Formula & Space group & Functional & Electric field gradient (EFG) V$_{zz}$ at aluminum nuclei [×10²¹ V/m²] & EFG asymmetry parameter η at the Al site & Al NQCC (absolute value) [MHz] & Highest-frequency Al NQR line [MHz] & Electric field gradient (EFG) V$_{zz}$ at phosphorus nuclei [×10²¹ V/m²] & EFG asymmetry parameter η at the P site \\
\hline
AlPSe$_{4}$ & P$\bar{4}$2c & r²SCAN+rVV10 & -0.92 & 0.05 & 3.25 & 0.975 & 0.47 & 0.73 \\